DFT results

| Crystal | Symmetry | System | Theory | Remark | Ionization potential (IP) [eV] |
|---|---|---|---|---|---|
| ordered In0.5Al1.5NAs | P3m1, no. 156 | (11-20) face, 7.3 Å thick | HSE12s | doubtful: this k-mesh is coarse for a metal | 5.39 |
| orthorhombic calcium zirconate | Pnma, no. 62 | (001) face, 11.1 Å thick | HSE06 hybrid DFT | - | 6.87 |
| Sn5GeSe6 | C2/m, no. 12 | (010) face, 12.5 Å thick | WC | - | 4.44 |
| gamma-tellurium dioxide | - | (100) face, 6.4 Å thick | r2SCAN+D4 | - | 6.64 |
| MgCdS2 | Pmc21 | (010) surface, 14.1 Å film | BEEF-vdW | - | 6.62 |
| CuSnBiSe3 | P2_1/m, no. 11 | (001) face, 8.8 Å thick | BEEF-vdW | - | 4.80 |
| Mn2GeI6 | - | ultrathin sheet | r2SCAN meta-GGA | - | 6.11 |
| Ti2HgBr4 | C2/m, no. 12 | (010) face, 3.4 Å thick | HISS | - | 4.50 |
| 4H-silver iodide | - | ultrathin sheet, layer count 3 | rVV10 | - | 5.79 |
| Ga2AlN3 | C222_1, no. 20 | (110) face, 12.7 Å thick | r2SCAN meta-GGA | - | 5.90 |
| Mn4CuS8 | F-43m, no. 216 | (001) face, 9.2 Å thick | DFT (PBEsol) | not the ground state; doubtful | 5.45 |
| SrWO4 (strontium tungstate) | Cmc2_1, no. 36 | (110) face, 11.2 Å thick | HSE06 hybrid DFT | doubtful: the cells may differ in a second way, such as a distortion that only some of them made, so their differences needn't come from the stated change | 7.09 |
| PdSeO3 (palladium selenite) | C2/m, no. 12 | ultrathin sheet, layer count 3 | HISS | - | 6.98 |
| CsAuSe3 | C2/c, no. 15 | (001) face, 7.1 Å thick | HISS+SOC | - | 5.67 |
| KNO2 (potassium nitrite) | P2_1/c, no. 14 | (001) face, 10.1 Å thick | r2SCAN meta-GGA | - | 5.39 |
| CaO3 | - | (010) thin film, approximately 9 Å thick | v2-sregTM | - | 5.07 |